When polar orthorhombic (Pca21) HfO2 with Sr on 6.25% of the cation sites and compensating vacancies on 3.12% of the O sites (film orientation (001), biaxial strain 0%, one Hf30Sr2O62 SQS, switching path: uniform, via Pbcm, oxygen through the cation planes) is calculated with LDA (remark: not checked against measurements), the ferroelectric switching energy barrier is 144.5 meV per formula unit, the energy of the switched state referenced to the as-built state, dopants staying on the same sites is -0.1 meV per formula unit and the half of the polarisation reversal 2P_s along the c-axis is 63.0 μC cm⁻².

We ran r²SCAN on yttrium-doped wurtzite Al0.67Sc0.33N (16.7% of cation sites) ((0001) film, -3% biaxial strain, one Al24Sc16Y8N48 SQS, lowest-barrier unconstrained switching path found, 48 f.u.) (remark: not checked against measurements) and found that its ferroelectric switching energy barrier is 55.3 meV per formula unit.

We ran HSE06 on r²SCAN+rVV10 geometries on wurtzite-structure GaN containing 16.7 at.% zinc and 16.7 at.% germanium relative to total cations (fully relaxed, one Ga32Zn8Ge8N48 SQS, lowest unconstrained polarization switching pathway found for 48 f.u.) (remark: not checked against measurements) and found that its ferroelectric switching energy barrier is 100.7 meV per formula unit.

When polar orthorhombic (Pca21) HfO2 with Ba on 3.12% of the cation sites and W on 3.12% of the cation sites (stress-free, one quasi-random Hf30BaWO64 cell, uniform polarization reversal with oxygen crossing the cation planes, through Pbcm) is calculated with PBEsol (remark: not checked against measurements), the ferroelectric switching energy barrier is 149.6 meV per formula unit, the energy of the switched state referenced to the as-built state, dopants staying on the same sites is 1.0 meV per formula unit and the half of the polarisation reversal 2P_s along the c-axis is 68.0 μC cm⁻².

We ran PBEsol on yttrium-doped wurtzite AlN (8.33% of cation sites) ((0001) film, -3% biaxial strain, one Al44Y4N48 SQS, lowest-barrier unconstrained switching path found, 48 f.u.) (remark: not checked against measurements) and found that its ferroelectric switching energy barrier is 76.2 meV per formula unit.

We ran r²SCAN on wurtzite-structure GaN containing 8.33 at.% zinc and 8.33 at.% hafnium relative to total cations (ε = 0% (biaxial), (0001) film, Ga40Zn4Hf4N48 SQS supercell, collective wurtzite-to-wurtzite inversion via the layered-hexagonal geometry) (remark: not checked against measurements) and found that its ferroelectric switching energy barrier is 446.8 meV per formula unit, its energy of the switched state referenced to the as-built state, dopants staying on the same sites is 1.1 meV per formula unit and its half of the polarisation reversal 2P_s along the c-axis is 127.1 μC cm⁻².

We ran HSE06 on r²SCAN+rVV10 geometries on polar orthorhombic (Pca21) ZrO2 with Tb on 6.25% of the cation sites and compensating vacancies on 1.56% of the O sites (stress-free, one quasi-random Zr30Tb2O63 cell, uniform polarization reversal through the tetragonal structure) (remark: not checked against measurements) and found that its ferroelectric switching energy barrier is 27.1 meV per formula unit.

When Pca2₁ Hf0.75Zr0.25O2 with 6.25% Ti on the cation sites (all stresses relaxed to zero, one SQS model Hf23Zr7Ti2O64, homogeneous (not domain-wall) switching with polar and spacer layers swapped) is calculated with r²SCAN+rVV10 (remark: not checked against measurements; another path to the same state is lower), the ferroelectric switching energy barrier is 71.9 meV per formula unit.

We ran r²SCAN on Zn0.67Mg0.33O:Se (wurtzite, 2.08% of anion sites substituted) (fully relaxed, one Zn32Mg16O47Se SQS, lowest unconstrained polarization switching pathway found for 48 f.u.) (remark: not checked against measurements) and found that its ferroelectric switching energy barrier is 58.0 meV per formula unit.

We ran HSE06 on r²SCAN+rVV10 geometries on polar orthorhombic (Pca21) Hf0.5Zr0.5O2 with Al on 6.25% of the cation sites and W on 3.12% of the cation sites (stress-free, one quasi-random Zr15Hf14Al2WO64 cell, uniform polarization reversal with the polar and spacer layers swapping roles) (remark: not checked against measurements; may be too low, as this method's own top may lie elsewhere; another path to the same state is lower) and found that its ferroelectric switching energy barrier is 9.6 meV per formula unit.

We ran LDA on wurtzite-structure GaN containing 16.7 at.% lithium and 16.7 at.% tantalum relative to total cations (zero stress, single Ga32Li8Ta8N48 SQS, homogeneous polarization switching via the nonpolar h-BN-like phase) (remark: not checked against measurements) and found that its ferroelectric switching energy barrier is 159.9 meV per formula unit and its energy of the switched state referenced to the as-built state, dopants staying on the same sites is -4.8 meV per formula unit.

When wurtzite AlN with Zn on 8.33% of the cation sites and Ti on 8.33% of the cation sites ((0001) film at +3% biaxial strain, one quasi-random Al40Zn4Ti4N48 cell, uniform polarization reversal through the layered hexagonal structure) is calculated with PBEsol (remark: not checked against measurements), the ferroelectric switching energy barrier is 132.0 meV per formula unit, the energy of the switched state referenced to the as-built state, dopants staying on the same sites is 1.9 meV per formula unit and the half of the polarisation reversal 2P_s along the c-axis is 113.1 μC cm⁻².